Calculated properties

Task: estimate the DFT-r2SCAN result for NiCu₂Zn₆ (space group No. 164).
Answer: unscreened plasma energy of free electrons 7.57 eV, least unscreened plasma energy over polarisations 6.86 eV, lowest plasmon 13.08 eV, plasmonic quality −ε1/ε2 at 633 nm 0.24, sunlight absorbed by an opaque piece 27 % and daylight through a 10 nm film 20 %

Task: estimate the r2SCAN+rVV10 result for Pr3CCl5 (space group C2/c).
Answer: electron effective mass 3.90 electron masses

Task: estimate the DFT-r2SCAN result for SrAgGaGe2 (space group I-4m2).
Answer: interband ε2 (0.5 eV) 50, interband ε2 (0.75 eV) 45, interband ε2 (1 eV) 23, interband ε2 (1.25 eV) 24, interband ε2 (1.5 eV) 19 and interband ε2 (2 eV) 22

Task: estimate the DFT-r2SCAN result for LaNiIn3 (space group I4mm).
Answer: shear modulus 29.4 GPa, Young's modulus 77.7 GPa, Poisson ratio 0.32, density 7.63 g/cm³, hydrostatic bulk modulus 73.3 GPa and universal anisotropy index 0.59